| Compound | Symmetry | System | Functional | Remark | Result | lab value |
|---|---|---|---|---|---|---|
| (100)-oriented rutile GeO₂ surface | #136 | 4.4 Å slab | TPSS | - | E_vac − E_CBM 5.75 eV | - |
| Mn5Si3-type Y₅Si₃ | - | substitutional Bi on the Si site, 8.33% Bi doping | AM05 | - | electronic density of states near the Fermi level (within about 0.4 eV) 0.685 states/eV per atom | - |
| CdI2-type HfS₂ | - | - | PBE+rVV10L | - | calculated bandgap 1.02 eV | band gap = 1.96 eV (n-type) |
| ScAlO3 | C2/m | - | PBE | - | calculated Eg (direct) 4.397 eV | - |
| monoclinic ordered Zr₀.₂₅Hf₀.₅Ti₀.₂₅O₂ | #6 | - | LDA | - | ρ 4.494 g/cm3; average nearest-neighbor distance ⟨dNN⟩ 1.918 angstrom; lattice parameter a 6.297 angstrom; b-axis lattice constant 3.905 angstrom; unit-cell parameter c 9.378 angstrom; angle β between the conventional lattice vectors a and c 90.01 ° | - |
| C15b MgCu₄Sn | - | neutral vacant Sn site, 24-atom simulation cell, with respect to the elemental phases | PBEsol | - | formation energy E_f 2.24 eV | - |
| (010)-oriented orthorhombic HfPdSi surface | #62 | 7.7 Å slab | revPBE | - | work function 4.20 eV | - |
| (112̄0)-oriented WC-type MoP surface | - | 9.7 Å slab | PBEsol | - | work function 4.63 eV | - |
| rhombohedral ordered Cd₀.₂Hg₀.₂Zn₀.₆S | #160 | - | PBEsol | - | calculated bandgap 0.72 eV | - |
| 4H-SiC | P63mc | P substituting for C (site 2 of 2), 1 in 16 | PBEsol | - | calculated largest energy gap near the Fermi level 0.949 eV; calculated HOMO-LUMO energy gap ΔEHL 0.000 eV | undoped SiC (4H, P63mc): band gap = 3.3 eV (approximate) |
| Y2ScInN4 | R-3m | (11-20) surface, 6.8 Å film | PET-OMAD-S (machine-learned potential) | - | surface energy per unit area 2.01 J/m^2 | - |
| TiPtSi | Pnma | (001) surface, 14.8 Å film | PET-OMat-S (machine-learned potential) | - | surface energy per unit area 2.08 J/m^2 | - |
| (112̄0)-oriented Zr₂CS MAX phase surface | - | 8.6 Å slab | PBE | - | work function 3.23 eV | - |
| zincblende Si₀.₅Sn₀.₅ | - | - | HSE06@PBE | - | calculated bandgap 1.01 eV | - |
| IrWO5 | Amm2 | neutral O vacancy (next to 2 W), 28-atom cell | r2SCAN+rVV10 | - | electronic density of states near the Fermi level (within about 0.4 eV) 0.314 states/eV per atom | - |
| monoclinic Ga₆TeSe₅ | #8 | - | GLLB-SC | - | reciprocal of the direction-averaged inverse hole effective mass 0.324 m0 | - |
| CdZnSe2 | P3m1 | Te substituting for Se (next to 3 Cd and 1 Zn), 1 in 16 | PBEsol | - | substitutional energy 0.70 eV | - |
| (100)-oriented orthorhombic In₂GaAs₂Sb surface | #44 | 6.5 Å slab | vdW-DF2 | - | E_vac − E_CBM 4.48 eV | - |
| filled skutterudite LaFe₄P₁₂ | - | substitutional S on the P site, on 1 of 24 sublattice sites | PBE | - | substitutional energy -0.29 eV | - |
| (0001)-oriented hexagonal NbC surface | #194 | 11.1 Å slab | PBE | - | work function 3.60 eV | NbC (Fm-3m): work function = 3.8 eV |
| tetragonal ordered Hf₀.₇₅Ti₀.₂₅O₂ | #121 | neutral vacant O site (4-fold site), 24-atom supercell | LDA | doubtful: the result may have an error that comes from the set-up or the analysis | average outward movement of the atoms coordinating the defect site -0.157 angstrom | - |
| orthorhombic RuB₂ | - | neutral vacant Ru site, B-rich environment, 24 atoms per supercell | WC | doubtful: it includes the strain energy of another functional's geometry | formation energy E_f 3.39 eV | - |
| RuPt₄ | - | (001)-oriented film, thickness ≈ 14 Å, indexed as {110} in the underlying cubic cell | PBEsol | - | work function 5.02 eV | - |
| orthorhombic Sb₂O₅ | #63 | - | PBEsol | - | E_form -1.23 eV atom⁻¹ | Sb2O5 (C2/c): formation enthalpy = -230 kcal/mol, or -1.425 eV/atom (291 K) |